{"formula": "glassy InGaZnO4", "case": "O atom (bonded to 1 In, 1 Ga and 2 Zn; 3.53 Å from the defect) at interstitial H (charge +1; as a hydroxyl; nearest metals Ga at 2.5 Å, Zn at 2.6 Å, Zn at 2.7 Å, In at 2.7 Å and Zn at 3.1 Å)", "xc": "LAK on r²SCAN geometries", "remark": "such values missed their lab check; a learned potential made the glass", "quadrupole coupling C_Q of ¹⁷O [MHz]": 3.11}